First-principles data

NaZnAs [F-43m, No. 216]; r2SCAN+rVV10; formation energy from the elements: -0.38 eV/atom
Gd2S3 [P-4m2]; GGA-PBE; formation energy from the elements: -2.06 eV/atom
MnCuP [P4222]; HSE; formation energy from the elements: -0.40 eV/atom
MnRu4Si3 [Im-3m]; GGA-PBE; formation energy from the elements: -0.55 eV/atom
La3Re2O10 [C2/m]; GGA-PBE; formation energy from the elements: -2.61 eV/atom
NaRe2O6 [P4/mmm, No. 123]; GGA-PBEsol; formation energy from the elements: -1.78 eV/atom
La11Hg3N5 [Amm2]; r²SCAN; formation energy from the elements: -1.00 eV/atom
thallium(I) orthoborate [P6_3/m, No. 176]; r²SCAN; formation energy from the elements: -1.45 eV/atom